Calculated properties

MnAl2VS5 (space group No. 10) / r²SCAN / net magnetization 0.00 Bohr magnetons per atom